Calculated properties

Zr2Ni7 in C2/m, Zr 3d core level, reference: zirconium, in space group 194 by r2SCAN → binding energy from the Fermi level 179.03 eV, binding energy shift 0.23 eV, initial state part of the shift -0.02 eV, screening part of the shift 0.24 eV
alpha-elemental tin in Fd$\bar{3}$m, Sn 3d core level, reference: white tin, in space group 141 by r2SCAN → binding energy from the Fermi level 485.17 eV, binding energy shift 0.27 eV, initial state part of the shift 0.07 eV, screening part of the shift 0.20 eV
HfIrGe in Pnma, Ge 3d core level, reference: germanium, in space group 227 by r2SCAN → binding energy from the Fermi level 28.73 eV, binding energy shift -0.63 eV, initial state part of the shift -0.35 eV, screening part of the shift -0.28 eV
L12 Ni$_3$Ge, Ni 2p core level, reference: NiAl, in space group 221 by r2SCAN → binding energy from the Fermi level 852.28 eV, binding energy shift -0.52 eV, initial state part of the shift -0.25 eV, screening part of the shift -0.27 eV
monoclinic Al1 Au2 La2 in C2/m, Au 4f core level, reference: gold, in space group 225 by r2SCAN → binding energy from the Fermi level 84.76 eV, binding energy shift 0.76 eV, initial state part of the shift 0.89 eV, screening part of the shift -0.13 eV
orthorhombic Ca2 Rh1 Sr1 in Cmcm, Ca 2p3/2 core level by HSE06 → binding energy from the Fermi level 345.12 eV
Ta4AlC2 in Cmcm, Al 2p3/2 core level by HSE06 → binding energy from the Fermi level 71.74 eV
orthorhombic Bi1 O7 Ti8 in Cmmm, O 1s core level, reference: IrO2, in space group 136 by r2SCAN → binding energy from the Fermi level 531.29 eV, binding energy shift 1.29 eV, initial state part of the shift 0.72 eV, screening part of the shift 0.57 eV